Calculated properties

Formula	Symmetry	System	Theory	Remark	Result
zinc-blende AlP	F-43m	interstitial Ti	DD-RSH-CAM	a lower state may be missing; this method missed its lab check on levels	ZPL energy for electron capture by the +2 charge state 1.35 eV; reorganization energy for electron capture by the q = +2 defect 0.18 eV; mean energy of the phonons coupled to electron capture by a center of charge +2 47 meV; lower bound on the HR factor for electron capture at charge +2 3.9; classical barrier for nonradiative electron capture in the +2 charge state 1.86 eV; peak emission energy Eem for electron capture at charge +2 (if radiative) 1.17 eV
the aqueous cleavage of the Si-N bond of Si(NHSiH3)3-NH2 (a cluster model of silicon nitride) by water (helped by NH4⁺)	-	3 further explicit waters, etchant at 1 mol/L, associative path	ωB97M-V/SMD//B3LYP-D4	this method missed its lab check	relative Gibbs energy of the pre-reactive complex (25 °C, separated reactants as zero) 21.7 kJ/mol; ΔG(INT) vs. separated reactants (adduct, 25 °C) 8.2 kJ/mol; Gibbs energy of the Si–N cleavage transition state (TS2) at 25 °C measured from the reactants at infinite separation 8.8 kJ/mol; free energy of the product complex with respect to the isolated reactants at 25 °C -25.3 kJ/mol
amorphous-phase TiSi2O6	-	one H2 molecule, diffusion bottleneck of a single cell, in an Ti2Si4O6 ring, centered 1.94 Å from the closest atom of the guest-free glass, closest contact d(H–O) = 2.26 Å	r2SCAN+rVV10	not checked against measurements; a learned potential made the glass	permeation energy barrier ΔE_perm (top of the easiest pathway through the glass, with the free gas as zero) 0.33 eV; ΔE_ZPE for the barrier to permeation 0.12 eV
gaseous InMe(NMe2)2⁺	-	doublet, cation of: bis(dimethylamido)(methyl)indium	ωB97X-D3(BJ)	-	ZPE 5.416 eV
zinc blende CdS	-	S-site H	DD-RSH-CAM	a charge may not be stable; this method missed its lab check	lower end of the stable charge-state range -1 e
gas-phase reaction CH3C(CH2)OH → CH2C(CH2)OH + H	-	-	CCSD(T)//PBE0-D3(BJ)	not checked against measurements	molar enthalpy of reaction at 298 K 377.9 kJ/mol
gas-phase dissociation Ti(OMe)3⁺ → Ti(OMe)2⁺ + OCH3	-	-	ωB97M-V//ωB97X-D3(BJ)	not checked against measurements	D(0 K) 4.12 eV
a 5-atom Mn cluster on bare AlN(10-10)	-	lowest form found, unreacted with the surface	r2SCAN+rVV10	this method missed its lab check	energy released per atom when isolated adatoms aggregate into the cluster (positive if exothermic) 0.50 eV; energy required to detach a single atom from the cluster onto the bare surface as an isolated adatom 1.17 eV; Eb/n relative to isolated gas-phase atoms (positive = bound) 2.77 eV; ΔE of fission into supported clusters of size 3 and 2 1.44 eV
an NbOI2-type monolayer of NbOCl2	-	at +2% biaxial strain, relaxed from a polar start	PBEsol	not checked against measurements	lattice constant along the metal-oxygen chain axis 3.946 Å; lattice constant along the halogen-bridged axis 6.783 Å; separation of the two outermost atomic planes 3.83 Å; metal dimerization (long minus short metal-metal distance across the halogen bridges) 0.848 Å; in-plane polarization P_2D 198 pC/m; effective charge per metal atom averaged over the polar displacement 9.3 e
BaSnO3 crystallized in a perovskite lattice	-	space group I4/mcm, zero stress, pseudocubic axes with a ≤ b ≤ c	PBEsol	the same calculation in r2SCAN+rVV10 missed its lab check; its symmetry isn't settled	soft-mode wavenumber along a 124 cm⁻¹; ω_soft (E ∥ b) 124 cm⁻¹; soft phonon frequency for polarization along c 127 cm⁻¹
the reaction MoO2Br* → MoO2* + Br* on Si-terminated hexagonal MoSi2(10-11)	-	-	harmonic transition-state theory on optB88-vdW//rev-vdW-DF2	the same calculation in rev-vdW-DF2 missed its lab check on barriers; the surface itself rearranges	log10 of the backward rate constant in site⁻¹ s⁻¹ at 300 °C and unit coverages 6.5
BAs	F-43m	coherent (111) twin boundary, rotational twin, in-plane biaxial tension, ε = +2%	PBEsol on r2SCAN geometries	-	−eΔφ across the fault, going toward the cation face (φ = electrostatic potential) -0.036 eV
atomic N adsorbed on hydroxylated monoclinic HfO2(-111), with 2.3 terminal OH, 2.3 bridging OH and 2.3 H2O per nm²	-	surface concentration 0.76E14 cm-2	HSE06-D3//r2SCAN+rVV10	not checked against measurements; at best metastable, as a reacted form is lower in r2SCAN+rVV10; a bond of the surface opens	E_ads (negative for stable adsorption) -1.58 eV; adsorption energy referenced to half a gas-phase N2 molecule 3.33 eV
Mo(110) with half a monolayer of O adsorbed at three-fold hollows in a (2×1) pattern	-	surface Mo atom (bonded to O and 10 Mo, and to O of the adsorbate; 1.1 Å below the adsorbate-free surface's top heavy atom; one of 2 alike) beside intact adsorbed Hf(OMe)4, areal coverage of 0.89 per square nanometer	r2SCAN+rVV10	-	d_Mo-O 2.06 Å; shortest Mo–Mo bond length 2.52 Å; longest Mo–Mo bond 3.21 Å; surface–adsorbate Mo–O bond length 2.52 Å
gas-phase reaction Si(NMe2)3(OH) → Si(NMe2)2(OH) + NMe2	-	-	PBE0-D3(BJ)	-	d_reactant(Si-N), leaving ligand 1.716 Å; total WMBO to the leaving ligand 0.82; relaxed force constant of the breaking bond 423 N/m; Q_Bader(L), L = leaving ligand, reactant geometry -0.79 e; unrelaxed electronic dissociation energy 414 kJ/mol
zincblende Ga0.75Sc0.25N with 12.5% Y cation substitution	-	0 GPa, Ga30Sc12Y6N48 quasirandom supercell, single configuration	LDA	the same calculation in HSE06 missed its lab check	calculated band-gap energy (counting any defect levels) 2.26 eV
Si3N4/Si(001) interface	-	N atom (bonded to 1 H at 1.02 Å and 3 Si at 1.79 to 1.88 Å; bonded to the added H; 2.0 Å into the amorphous Si3N4 from the interface) at interstitial H (charge +1; 1.5 Å into the amorphous Si3N4 from the interface) in a stack	PBEsol ΔSCF on HSE06 geometries	atoms' shifts narrowly missed their lab check; one small model of the interface	N 1s core-level shift with respect to the mean binding energy in the interior of a-Si3N4 without the defect 2.11 eV; initial-state N 1s CLS vs. the mean line of the defect-free a-Si3N4 interior 1.89 eV; screening contribution to the N 1s binding-energy shift with respect to the average inside the a-Si3N4 without the defect 0.22 eV
h-BN	-	B-site Ga	r2SCAN+rVV10 with HSE06 band edges	a further charge may be stable	highest stable charge state 1 e; lower end of the stable charge-state range -2 e
4-atom copper cluster supported on β-Si3N4(10-10) bearing 4.5 NH2 and 4.5 NH per square nanometre	-	unreacted with the surface	HSE06+D3(BJ)//r2SCAN+rVV10	the same calculation in r2SCAN+rVV10 missed its lab check; may include a change of the surface itself; an atom lies within the surface	energy of the heaped or upright form less the flat-lying form 0.07 eV
amorphous In-Ga oxide (In:Ga = 3:1)	-	In atom (bonded to 5 O; 3.42 Å from the defect) at an O vacancy holding one H (charge +1; as H on metal; the missing O was bonded to 4 In; nearest metals In at 2.0 Å, In at 2.4 Å, In at 2.5 Å, In at 2.6 Å and In at 3.2 Å)	r2SCAN	such values missed their lab check, which had only other elements; a learned potential made the glass	¹¹⁵In nuclear quadrupole coupling constant (C_Q) 281 MHz; asymmetry parameter of the nuclear quadrupole interaction 0.40
bimolecular oxidative-addition reaction between Ru(CH2CHCH2)2(g) and H2(g) producing RuH2(CH2CHCH2)2(g)	-	-	PBE0-D3(BJ)//ωB97X-D3(BJ)	the same calculation in ωB97M-V missed its lab check on activation energies	TS enthalpy at 298 K relative to separated reactants (singlet pathway, step 2 of 2) -70.9 kJ/mol
missing nitrogen atom near the interface of Al0.5Ga0.5N coherently grown on GaN(0001)	-	depth 6.2 Å in GaN, interface 2 = N-polar (000-1) GaN meeting Al0.5Ga0.5N, 4 Ga nearest neighbours	HSE06	one site in one model; this method missed its lab check	ΔQ (+3/+1) 7.5 amu^½ Å
clean (111) facet of Cu	-	full inhibitor layer of chlorotrimethylsilane (bound by SiMe3Cl → SiC3H9* + Cl*), lateral cell area 1.48 nm², 2.0 molecules per square nanometre	r2SCAN+rVV10	this layer may not form	average silicon–copper distance for the bonds that attach the adsorbate to the surface 2.59 Å; average Bader partial charge of the largest surface-bound fragment of a molecule 0.05 e; difference in cell dipole moment, inhibited minus uninhibited surface (positive if its positive end points outward) 0.56 e Å
hydroxylated α-Al2O3(0001), with 15.3 bridging OH per nm²	-	intact adsorbed Si2Cl6, coverage 0.73 per nm²	r2SCAN on r2SCAN+rVV10 geometries	partly dissociated, with a bond stretched by over 18%; a bond of the surface opens	adsorption-induced vacuum level shift ΔE_vac (relative to the surface without adsorbate) 1.72 eV